DFT results

ordered Hg0.5Zn0.5S [R3m, #160] was studied in r²SCAN, where its mean Bader charge (Hg) equals 0.58 e, its mean Bader charge (Zn) equals 0.98 e and its mean Bader charge (S) equals -0.78 e.